ωB97M-V/SMD//B3LYP-D4 with no outer waters gives [Te(PO4)(OH)5]²⁻(aq) (octahedral, singlet, ligand bound by 1 phosphoryl O; ligand, in any protonation state: phosphate) an intrinsic atomic orbital charge on Te of 2.81 e, an intrinsic atomic orbital charge on the PO4 ligand of -2.26 e, a mean intrinsic atomic orbital charge per hydroxide ligand of -0.51 e and an intrinsic atomic orbital charge on the most positive H of 0.414 e.